DFT results

[GGA-PBEsol] YAgSSe (Cmm2), +2.25% uniaxial strain along [010], other dimensions held (remark: doubtful): static permittivity = 20
[GGA-PBEsol] RbVOBr4 (No. 5) (remark: doubtful): static permittivity = 9
[r²SCAN] vacancy-ordered double perovskite Rb2SnCl6 (Fm-3m), -1% uniaxial strain along [001]: static permittivity = 6
[GGA-PBEsol] Sc3GaAl2N6 (No. 156): static permittivity = 12
[r²SCAN] BeAl2Te3Se (P1): static permittivity = 9
[r²SCAN] CuAlCl4 (No. 82): static permittivity = 4
[GGA-PBEsol] BaTiV2O8 (No. 164): static permittivity = 21
[GGA-PBEsol] Lu2CrO6 (No. 121), +4.5% shear strain between [110] and [001]: static permittivity = 13
[GGA-PBEsol] CaSeO4 (No. 31): static permittivity = 8
[r²SCAN] K3RbCdAs2 (No. 160) (remark: doubtful): static permittivity = 8
[GGA-PBEsol] Ti2Ge5C7 (No. 160), +1.2% biaxial strain in the (0001) plane: static permittivity = 17
[GGA-PBEsol] Mg2AgInTe4 (I-42m) (remark: doubtful): static permittivity = 10